Crystal  Space group  System  Functional  Remark  Result  observed
bulk SnO2 (P42/mnm) in which H substitutes for 3.12 mol% of the O (dopant density 1.7×10²¹ cm⁻³)  -  neutral dopants in a periodic supercell, undoped r2SCAN lattice parameters, without SOC  HSE06 on r2SCAN geometries  this method missed its lab check  optical bandgap increase with E_F raised rigidly in the undoped host bands to give the same electron count 1.856 eV; electron optical mass (pristine host, rigid-band model, same carrier concentration) 0.430 mₑ; bare plasma energy for the same number of electrons in the rigid bands of the undoped host 2.35 eV  -
2H-WSe2  -  V_W–H_i, 2H polytype, at the measured lattice, charge -1, C2v symmetry, local vibrational mode: the 2nd highest of 3  RPBE  the ground state's spin is unsure; may depend on the cell's size and k-points  vibrational frequency in the harmonic approximation 1242 cm⁻¹  -
the reaction W(OH)F4* → WF4* + OH* on W(110)  -  -  rev-vdW-DF2  -  tungsten-oxygen distance in the activated complex (bond being broken) 2.76 Å; imaginary frequency of the transition state (magnitude, rigid slab) 26 cm⁻¹; net Bader charge of the adsorbate at the transition state -1.56 e; E_ZPE(TS) − E_ZPE(IS) 0.00 eV  -
hydroxylated wurtzite ZnO(0001), OH_br density = 5.6 nm⁻² (br = bridging)  -  reaction OH* + MeSO3H → O3SMe* + H2O (surface group's replacement), lateral cell area of 1.08 nm²  RPBE//r2SCAN+rVV10  not checked against measurements; the polar slab has an unscreened field; the product isn't quite the equation's  E_rxn (separated products vs. separated reactants) -0.93 eV; reaction energy from separated reactants to adsorbed products, before desorption -1.66 eV; product desorption energy 0.73 eV  -
LaIr4B4  P4_2/n, tetragonal  relaxed using the r2SCAN functional  HSE06 hybrid DFT  -  average carrier speed at the Fermi level 4.49 ×10⁵ m/s  -
aqueous cleavage of the Hf-O bond of Hf(OH)3-OY(OH)2(H2O) (a cluster model of doped or mixed HfO2) by HF2⁻  -  3 additional explicit waters, etchant concentration 1 mol/L, via initial coordination of the entering group to the metal  ωB97M-V/SMD//B3LYP-D4  this method missed its lab check; rough, as its top isn't a saddle; the metal has fewer neighbors than in many solids, so may react far more easily than its film; the metal may hold too few waters; ωB97M-V's barriers on metals are below measured ones; forms with a further bridge, which can be much lower, were left out  gas-phase electronic contribution to the activation free energy at 25 °C 67.9 kJ mol⁻¹; continuum solvation correction ΔΔG_solv to the free-energy barrier at 25 °C -7.5 kJ mol⁻¹; zero-point vibrational energy (ZPVE) contribution to the Gibbs energy of activation at 25 °C -5.5 kJ mol⁻¹; thermal enthalpy contribution to ΔG‡ at 25 °C 0.2 kJ mol⁻¹; entropic contribution (−TΔS‡) to the Gibbs free energy of activation at 25 °C -1.4 kJ mol⁻¹  -
isolated Ar⁰–Mn⁰ atom pair  -  lowest electronic state located, positive if the negative end points away from Mn  scalar-relativistic r2SCAN  -  electric dipole moment at an internuclear distance of 0.2 Å -1.40 D; electric dipole moment at an internuclear distance of 0.25 Å -4.15 D; electric dipole moment at an internuclear distance of 0.3 Å -4.68 D; electric dipole moment at an internuclear distance of 0.35 Å -3.19 D; electric dipole moment at an internuclear distance of 0.4 Å -0.97 D; electric dipole moment at an internuclear distance of 0.45 Å -0.49 D  -
atomic Cl adsorbed on GaN(0001), with three Cl for every four top Ga atoms  -  θ = 0.95 nm⁻²  rev-vdW-DF2//r2SCAN+rVV10  not checked against measurements; the slab has an unscreened polarization field; at best metastable, as a reacted form is lower in r2SCAN+rVV10  adsorption energy E_ads (negative = exothermic) -1.09 eV; ΔE_ads relative to ½ Cl2(g) 0.32 eV  -
InGaZnO4 in the amorphous state  -  metal atom (of those within 4 Å) whose 1s level changes most at an O vacancy (charge +2)  r2SCAN meta-GGA  such values missed their lab check; a learned potential made the glass; some sites include a lasting rearrangement of the glass  absolute ⁷¹Ga C_Q (mean of 11 sites where that metal is Ga) 31.6 MHz; smallest magnitude of the ⁷¹Ga quadrupole coupling constant C_Q over 11 sites where the metal is Ga 10.5 MHz; absolute ⁷¹Ga C_Q (highest of 11 sites where that metal is Ga) 66.3 MHz; site-to-site variation (1σ) in the magnitude of the ⁷¹Ga nuclear quadrupole coupling constant C_Q among 11 gallium sites 21.2 MHz  -
the reaction CH3C(O)CHCHC(CC)CC* + O* → CH2C(O)CHCHC(CC)CC* + OH* on Ru(10-11)  -  -  r2SCAN+rVV10//rev-vdW-DF2  the same calculation in rev-vdW-DF2 missed its lab check; the barrier may be too low, as DFT didn't follow the whole path; the barrier may be far too high, as the path may not begin at the reactant's lowest pose  activation energy relative to the separately adsorbed reactants 1.37 eV  -
Tb-doped polar orthorhombic ZrO2 (Pca2₁) with Tb on 6.25% of cation sites and charge-compensating vacancies on 1.56% of O sites  -  fully relaxed, single Zr30Tb2O63 SQS  DFT-LDA  -  direction-averaged clamped-strain static permittivity 26.8; static dielectric constant for E ∥ a (long axis), clamped cell 21.2; κ along b (static, fixed strain) 26.7; clamped static relative permittivity along the polar axis c 32.4  -
C in place of one Ti atom 2.2 Å below the TiN(100) surface  -  carbon relaxes away from the ideal site  rev-vdW-DF2  metastable, as a structure with a displaced host atom lies over 1 eV lower  height of C relative to the top atomic plane of the clean surface -1.60 Å; off-site displacement of C 0.95 Å; r(C–nearest N) 1.38 Å; Bader charge on C 1.05 e; maximum host-atom displacement Δr_max 0.40 Å  -
amorphous mixed oxide of indium, gallium and zinc in the atomic proportions 1:1:2  -  O atom (neighbours Zn at 1.97 Å (which has 4 O), Zn at 2.01 Å (3 O), Zn at 2.03 Å (4 O), In at 2.17 Å (6 O); 3.1 Å from the defect) at an O vacancy (charge 0; the missing O was bonded to 1 Ga and 2 Zn; nearest metals Ga at 1.5 Å, Zn at 1.6 Å, Zn at 2.0 Å, Zn at 3.5 Å and Zn at 3.6 Å)  r2SCAN ΔSCF  not checked against measurements; a learned potential made the glass  core-electron binding energy shift ΔCEBE of O 1s from the O mean in the defect-free film -0.21 eV  -
AlN  -  Hf_Al–V_Al, most stable configuration of each charge state  HSE06 hybrid DFT  not checked against measurements  relaxation volume in charge state -1 with the Fermi level at the valence band maximum 9.7 Å^3; relaxation volume in charge state -1 with the Fermi level at the conduction band minimum 2.7 Å^3; strain derivative of the defect formation energy, dE_f/dε, for biaxial tension in the (001) plane, q = -1, E_F at the VBM -485 meV/%; minimum ∂E_form/∂ε over orientations, uniaxial tension along [100] with lateral relaxation, charge state -1, Fermi level at E_v -179 meV/%; maximum strain derivative of the defect formation energy over orientations, uniaxial tension along [100], charge state -1, Fermi level at the VBM -162 meV/%  -
monoclinic HfO2  P2_1/c, monoclinic  Co_Hf, charge +2, spin 3/2, about C1 symmetry, nucleus: Hf with 7 O at 2.02 to 2.30 Å, 3.85 Å from the atom with the most spin  DD-PBE0 on HSE06 geometries  a lower, rearranged state exists; the ground state is unsure  integrated spin magnetization in the atom's Voronoi volume -0.019 electrons  -
the gas-phase dissociation AuMe(NH3)⁺ → AuMe + NH3⁺  -  -  ωB97M-V//ωB97X-D3(BJ)  not checked against measurements  dissociation energy (T = 0 K) 3.15 eV  -
AlMe2Cl adsorbed on bare bixbyite Y2O3(111)  -  intact molecule, surface coverage 0.52 nm^-2  r2SCAN+rVV10  partly dissociated, with a bond stretched by over 18%  net charge of the adsorbed species by Bader partitioning -0.01 e; adsorption-induced change in vacuum level, ΔE_vac 0.31 eV  -
clean (110)-oriented InP surface  -  C atom (bonded to H and 2 C) of intact adsorbed acetylacetone (enol), θ = 0.68 nm⁻²  r2SCAN on r2SCAN+rVV10 geometries  less sure, as electrons probably drifted into a level that the hole pulls down  final-state partial charge on C from Bader analysis, including the charge of the core hole -1.27 e; adsorbate Bader electron gain in the core-hole state (overstates charge transfer) 0.26  -
electron-impact ion-pair formation from gas-phase PdOBr giving PdBr⁺ and O⁻  -  -  PBE0-D3(BJ)//ωB97X-D3(BJ)  not checked against measurements  thermodynamic energy threshold E_thr at 0 K 10.35 eV  -
gaseous SiCl(NH3)  -  name: amminechlorosilicon  ωB97M-V//ωB97X-D3(BJ)  not checked against measurements  vertical IE 6.15 eV; first adiabatic ionization energy 6.01 eV; electron affinity (adiabatic, anion in loosely held pieces) 0.50 eV; VDE of the anion (dissociated into weakly bound fragments) 1.50 eV  -
elementary step CH2CC* + * → CHCC* + H* on NiSi2(111) with Si termination  -  -  rev-vdW-DF2  not checked against measurements  ΔE_rxn (species adsorbed separately) 0.48 eV  -
the aqueous cleavage of the Si-H bond of SiH(SiH3)2-H (a cluster model of silicon) by H2F3⁻  -  3 further explicit waters, etchant at 1 mol/L, associative path  LC-ωPBE-D3(BJ)/SMD//B3LYP-D4  this method missed its lab check  Gibbs free energy of the reactant complex relative to the separated reactants at 25 °C 28.3 kJ mol⁻¹; ΔG‡(TS1) relative to separated reactants (Si–F formation + 2 H transfers, 25 °C) 75.8 kJ mol⁻¹; Gibbs free energy of the intermediate (adduct) relative to the separated reactants at 25 °C 74.3 kJ mol⁻¹; relative Gibbs free energy of transition state 2 at 25 °C (Si–H bond cleavage plus 2 H transfers, separated reactants = 0) 83.5 kJ mol⁻¹; Gibbs free energy of the product complex relative to the separated reactants at 25 °C -29.9 kJ mol⁻¹  -
a-Si3N4 slab terminated by NH2 (4.3 nm⁻²) and NH (4.3 nm⁻²)  -  tetrakis(ethylmethylamido)hafnium adsorbed, slab cell with a surface area of 2.33 nm²  transition-state theory on r2SCAN+rVV10  not checked against measurements; one patch of a glass that a learned potential made; the slab has a lower form  Arrhenius parameter E_a of molecular desorption at 250 °C 1.14 eV; log10 of the frequency factor for molecular desorption in s⁻¹ at 250 °C 21.3; 150 °C rate constant for desorption as the intact molecule, as log10(k/s⁻¹) 7.7; 250 °C rate constant for desorption as the intact molecule, as log10(k/s⁻¹) 10.4; 350 °C rate constant for desorption as the intact molecule, as log10(k/s⁻¹) 12.1  -
c-In2O3  -  Zn_i, BTE-RTA, T = 300 K, q = +2, n_def = 1e20 cm⁻³, carrier-phonon scattering not included  r2SCAN + T-matrix and Boltzmann transport  this method missed its lab check on dopants that give free carriers; the defect's scattering is probably a little low  phonon frequency at 50% thermal conductivity accumulation 1.2 THz; phonon mean-free-path threshold below which 50% of heat conduction occurs 160 nm  -
clean Al(111) surface after uptake of 3.6 H atoms/nm²  -  A = 0.83 nm² per surface cell  r2SCAN+rVV10  -  avg. Bader charge of H(ads) (fcc hollow, bound to 3 Al) -0.98 e; average bond distance r(H–Al) at the fcc adsorption site (added H coordinated by 3 Al) 1.912 Å  -
[Cd(HO2)(H2O)5]⁺ dissolved in water  -  octahedral, singlet, ligand bound by 1 O, protonated at O; ligand, in any protonation state: peroxide  ωB97M-V/SMD//B3LYP-D4 with no outer waters  a structure keeps a stray imaginary mode  energy of the highest occupied molecular orbital -9.189 eV; LUMO eigenvalue (state may have diffuse character) 0.360 eV; implicit solvation energy -369.0 kJ mol⁻¹; dipole moment (origin at the center of mass) 7.43 D  -
ZrB2  P6/mmm, hexagonal  glide by [0001] on the (11-20) slip plane, interlayer distance across the slip plane: 1.58 Å  RPBE on r2SCAN geometries  not checked against measurements  unstable stacking-fault energy, also relaxed sideways 3133 mJ/m²  -
bare molybdenum(110)  -  reaction Ta(NMe2)5 → TaC8H23N4* + C2H6N* + H* (in which further bonds part too; Ta(NMe2)5 = pentakis(dimethylamido)tantalum), slab cell with a surface area of 1.12 nm²  r2SCAN+rVV10  this method missed its lab check on barriers; a lower path may exist; other bonds change too  ΔE‡ relative to the separated reactants -2.29 eV  -
an adlayer of Cp on Ru/Si-terminated CsCl-type RuSi(110)  -  1.7 nm² cell  rev-vdW-DF2  -  work function Φ at 2.4 nm⁻² 3.78 eV; layer-averaged Bader charge of the adsorbates at a surface density of 2.4 nm⁻² -0.81 e; work function Φ at 2.9 nm⁻² 3.94 eV; layer-averaged Bader charge of the adsorbates at a surface density of 2.9 nm⁻² -0.72 e; work function Φ at 3.5 nm⁻² 4.00 eV; layer-averaged Bader charge of the adsorbates at a surface density of 3.5 nm⁻² -0.66 e  -
ZnTe  -  RTA, 300 K  r2SCAN + Boltzmann transport (3- and 4-phonon and isotope scattering)  -  phonon frequency at 10% thermal conductivity accumulation 0.52 THz; phonon frequency at 50% thermal conductivity accumulation 1.0 THz; phonon frequency at 90% thermal conductivity accumulation 2.4 THz  -
isolated As⁰–Ir⁰ atom pair  -  minimum-energy electronic state among those found  scalar-relativistic r2SCAN  -  highest occupied one-electron energy level at an internuclear separation of 0.35 Å -3.86 eV; highest occupied one-electron energy level at an internuclear separation of 0.4 Å -4.08 eV; highest occupied one-electron energy level at an internuclear separation of 0.45 Å -4.38 eV; highest occupied one-electron energy level at an internuclear separation of 0.5 Å -4.34 eV; highest occupied one-electron energy level at an internuclear separation of 0.6 Å -4.15 eV; highest occupied one-electron energy level at an internuclear separation of 0.7 Å -4.38 eV  -
BaAg2Ge2  I4/mmm  -  r2SCAN meta-GGA  -  lattice parameter along the a axis 4.632 Å; unit-cell edge length c 10.717 Å  a = 4.58, c = 10.69 Å (ThCr2Si2 type)